Computed values

Compound, Symmetry, Case, Functional, Remark, Result
monoclinic hafnia, "P2_1/c, monoclinic", "As_{Hf} defect, spin magnetic moments of 0 and 1 μB in charge states -3 and -4, respectively", r2SCAN meta-GGA, one charge is never the lowest (negative U); the same atoms are lower as another defect; a lower electronic state was found; it has rearranged away from the named sites; one charge would lose its carrier to a band; the host also self-traps holes; such energies were too low in their lab check, "photon energy of vertical emission on hole capture at charge -4, if radiative 2.02 eV"
cubic yttria, "Ia-3, cubic", "V_{O} defect, spin magnetic moments of 0 and 1 μB in charge states +2 and +1, respectively", DD-r2SCAN, the host also self-traps holes; such values missed their lab check, "photon energy of vertical emission on hole capture at charge +1, if radiative 2.60 eV; vertical valence-band-to-defect transition energy, initial charge +2 4.73 eV"
baddeleyite (zirconium dioxide), -, "H_{i} defect, net spin moment: 1 μB for charge 0, 0 μB for charge -1, metastable defect configuration for charge -1", DD-r2SCAN, one charge is never the lowest (negative U); a lower electronic state was found; the host also self-traps holes; such values missed their lab check, "photon energy of vertical emission on hole capture at charge -1, if radiative 4.99 eV"
α-Al2O3, R-3c, "S on O's site, net spin 1 μB at charge +3 and 0 μB at charge +2, in a metastable form at charge +2", r2SCAN meta-GGA, it has rearranged away from the named sites; one charge is never the lowest (negative U); such energies were too low in their lab check, "vertical emission energy for radiative capture of an electron by the defect in charge state +3 3.41 eV; vertical valence-band-to-defect transition energy, initial charge +3 3.74 eV"